First-principles data

1. HfV(BO3)2 (R-3, no. 148): r2SCAN+U E_f -2.96 eV per atom
2. calcium fluoride (CaF2) (P4_2/mnm, no. 136): r²SCAN E_f -4.16 eV per atom; vs experiment: CaF2 (Fm-3m): formation enthalpy = -1228 kJ/mol (298 K)
3. TiBN2 (P21): r²SCAN E_f -1.59 eV per atom
4. Pb3Se4 (P2, no. 3): r2SCAN+rVV10 E_f -0.56 eV per atom
5. titanium arsenide (TiAs) (Fm-3m, no. 225): r2SCAN+rVV10 E_f -0.98 eV per atom; vs experiment: TiAs (P63/mmc): formation enthalpy = -149.7 kJ/mol
6. Re2RuZn2P3 (Pmc2_1, no. 26): r2SCAN+rVV10 E_f -0.22 eV per atom
7. GaHfN (Cccm, no. 66): r²SCAN E_f -1.21 eV per atom
8. HfAgSn2 (C2, no. 5), non-spin-polarized: r²SCAN E_f -0.14 eV per atom
9. Bi2CdS4 (C2/m), no spin: r2SCAN+rVV10 E_f -0.55 eV per atom
10. Cu2RuO3 (P-1, no. 2): r²SCAN E_f -0.81 eV per atom
11. Hf9Zn7 (Pm-3m, no. 221): r²SCAN E_f -0.15 eV per atom
12. GaSi3 (P-3m1): r²SCAN E_f 0.07 eV per atom
13. AlSi2Bi (Pm, no. 6): r2SCAN+rVV10 E_f 0.07 eV per atom
14. Cu3VS3 (R3c, no. 161): r2SCAN+rVV10 E_f -0.57 eV per atom
15. MnCoP (Pnma, no. 62): r²SCAN E_f -0.64 eV per atom
16. Ti3Mn (Pm-3n, no. 223): r²SCAN E_f 0.00 eV per atom